With HSE06, we obtain for Pd4Sc3Mg2 in P-3m1 (remark: doubtful: it includes the strain energy of another functional's geometry) an E_form of -0.83 eV atom⁻¹.
With vdW-DF, we obtain for Al4NiCu3Rh4 in Amm2 (remark: doubtful: it includes the strain energy of another functional's geometry) an E_form of -0.27 eV atom⁻¹.
With PBEsol, we obtain for Ba2PbF6 in Immm an E_form of -3.35 eV atom⁻¹.
With PBEsol, we obtain for GaZn4Zr5 in P4/mmm an E_form of -0.34 eV atom⁻¹.
With PBEsol, we obtain for NiIrO4 in P2/c (remark: doubtful) an E_form of -0.81 eV atom⁻¹.
With HSE06, we obtain for In4PAs3 in R-3m (remark: doubtful: it includes the strain energy of another functional's geometry) an E_form of -0.06 eV atom⁻¹.
Calculations on In2Pd4La in I4/mmm with optB88-vdW (remark: doubtful: it includes the strain energy of another functional's geometry) yield an E_form of -0.66 eV atom⁻¹.
With HSE06, we obtain for Y2ScGa6 in P6/mmm (remark: doubtful: it includes the strain energy of another functional's geometry) an E_form of -0.67 eV atom⁻¹.
Calculations on SnIrS4 in C2/m with HSE06+D3(BJ) (remark: doubtful: it includes the strain energy of another functional's geometry) yield an E_form of -0.50 eV atom⁻¹.
Calculations on In4Au6Pd3Cu3 in Fmmm with BLYP (remark: doubtful: it includes the strain energy of another functional's geometry) yield an E_form of -0.07 eV atom⁻¹.
With PBEsol, we obtain for CuY3O6 in P-1 an E_form of -2.88 eV atom⁻¹.
With PET-MAD-S 1.6 (machine-learned potential), we obtain for BiPd4As3 in Imm2 an E_form of -0.30 eV atom⁻¹.